DFT results

According to r2SCAN+rVV10 shifted to the HSE06 gap, orthorhombic ordered In0.5Ga0.5PS4 (P222) has an optical absorption edge at 1 μm⁻¹ (direct transitions only) of 3.69 eV, a calculated blueshift of the absorption onset from the bandgap of 0.05 eV, an optical absorption edge at 10 μm⁻¹ (direct transitions only) of 4.19 eV, a direct contribution to the absorption coefficient at 589 nm of 0.00 per μm and an ideal PCE at 0.5 μm absorber thickness (direct transitions only) of 0.6 %.